First-principles data

When CuZn2Gd2 [C2/m] is calculated with DFT (r2SCAN) (remark: doubtful: it relaxed to a cell whose proportions differ from the given one's by over 8%), the frequency of the lowest Γ-point optical mode (negative values denote imaginary frequencies) is 48.02 cm⁻¹.
When NbHf2Sb [P4/mmm] is calculated with hybrid DFT (HSE06) (remark: doubtful: it includes the strain energy of another functional's geometry), the ΔEf is -0.42 eV per atom.
When AlGa3La12 [P4/mmm] is calculated with DFT-PBEsol, the DOS within ~0.4 eV of EF is 1.139 states/eV per atom, the shear modulus (VRH average) is 22.73 GPa, the polycrystalline Young's modulus (Hill) is 58.39 GPa, the elastic stiffness constant C11 is 66.54 GPa, the elastic stiffness constant C12 is 35.22 GPa and the elastic stiffness constant C13 is 34.55 GPa.
When AlNi2PtSc4 [R-3m] (-1.5% biaxial strain in the (0001) plane) is calculated with hybrid DFT (HSE06), the calculated energy band gap is 0.00 eV.
When Bi2PbO6 [P-31m] is calculated with rSCAN (remark: doubtful: it includes the strain energy of another functional's geometry), the ΔEf is -1.03 eV per atom.
When Hg2Sn2S3Te [Cm] is calculated with OFR2, the calculated energy band gap is 0.00 eV.
When Al4CoIr5 [P4/mmm] (at 5 GPa) is calculated with DFT-PBEsol, the atomic volume is 13.0 Å3/atom.
We ran mBEEF on Co6FeHf2 [C2/m] and found that its magnetic moment is 1.14 μB per atom.
We ran TPSS on Co3Ru3MoTa [P-4m2] (+0.75% shear strain between [100] and [001]) and found that its DOS within ~0.2 eV of EF is 0.903 states/eV per atom.
When sinoite (disilicon dinitride oxide) (+3.6% shear strain between [100] and [001]) is calculated with TM, the E_strain is 2.776 meV atom⁻¹ and the shearing stress (τ) is 2.081 GPa.
When cubic perovskite FeBaO3 (+1.2% uniaxial strain along [001]) is calculated with DFT (r2SCAN), the crystallographic density Dx is 6.515 g/cm3, the average distance from each atom to its closest neighbor is 2.132 Å, the shortest O nearest-neighbour distance is 1.963 Å, the maximum distance from O to its first-shell neighbors is 1.994 Å and the average strain perpendicular to the loading direction is -0.387 %. As measured, unstrained FeBaO3 (perovskite type) has a density of 6.303 g/cm³ (X-ray cell volume).
We ran DFT-PBEsol on Rh3Ni3Ru2Al8 [P4/mmm] (+1% biaxial strain in the (001) plane, other dimensions held) and found that its calculated energy band gap is 0.00 eV.
We ran HSE06+D3(BJ) on S (sulfur) [P-1] and found that its calculated energy band gap is 3.31 eV. Measurements on S (orthorhombic, Fddd) find a band gap of 2.6 eV.
We ran DFT (r2SCAN) on YCaNaF6 [P3] (remark: doubtful) and found that its hole conductivity effective mass (directional harmonic mean) is 2.103 m0.
We ran DFT (r2SCAN) on Ba2Zn2GeSn [P-6m2] (+1.5% uniaxial strain along [0001]) and found that its atomic volume is 30.0 Å3/atom.
When Y3CuAg2Sn3 [P-62m] is calculated with PET-MAD-S 1.6 (machine-learned potential), the atomic volume is 22.6 Å3/atom.
When gamma′-Co3Ti (+3% biaxial strain in the (110) plane, other dimensions held) is calculated with WC, the magnetic moment is 0.69 μB per atom.
We ran GW (G₀W₀@HSE06) on beta-berlinite (aluminum phosphate) and found that its calculated energy band gap is 9.35 eV. As measured, AlPO4 (phase not stated) has an optical gap of 8.1 eV.
We ran DFT-PBEsol on Mg2Cd3Se5 [Imm2] and found that its ΔEf is -0.82 eV per atom.
We ran mBJ on Lu2Ca2O5 [P4/mmm] (remark: doubtful) and found that its hole conductivity effective mass (directional harmonic mean) is 2.622 m0.
We ran DFT (r2SCAN) on Bi2CoO6 [P-31m] and found that its calculated energy band gap is 0.00 eV.
When PbGe2Si5 [Pmm2] (at 4 GPa) is calculated with GFN1-xTB (tight binding), the atomic volume is 23.5 Å3/atom.
When BiCdCsBr6 [P312] is calculated with DD-RSH-CAM, the calculated energy band gap is 5.61 eV.
When VSiC2 [R3m] is calculated with PET-OMat-S (machine-learned potential), the elastic stiffness constant C44 is 52.10 GPa, the Hill-averaged Poisson ratio is 0.311, the longitudinal acoustic velocity (polycrystalline average) is 8.949 km/s, the polycrystalline transverse sound velocity is 4.684 km/s and the Debye temperature (elastic) is 699.9 K.